First-principles data

clean Ru(0001), Hf atom (bonded to 4 O, and to Ru of the surface) of intact adsorbed Hf(OtBu)4, surface concentration Γ = 0.63 nm⁻² by r2SCAN ΔSCF on r2SCAN+rVV10 geometries (remark: its lab check passed, but had no case like this; its calibration, in a metal, may not carry over; less sure for a transition metal in a compound) -> EB(Hf 4f7/2) (EF = 0, calibrated to one experimental line) 15.33 eV
pristine monoclinic HfO2(001), surface Hf atom (bonded to 6 O, and to F of the adsorbate; 1.2 Å below the adsorbate-free surface's top heavy atom) beside reacted XeF2 (split into Xe (on Hf) and 2 × F (on Hf)), surface concentration Γ = 0.95 nm⁻² by PBEsol ΔSCF on r2SCAN+rVV10 geometries (remark: its lab check passed, but had no case like this; the surface is metastable, as it has a lower form; its calibration, in a metal, may not carry over; other products may be lower; less sure for a transition metal in a compound) -> BE(Hf 4f7/2) relative to E_vac of the surface prior to adsorption (single-line experimental calibration) 21.74 eV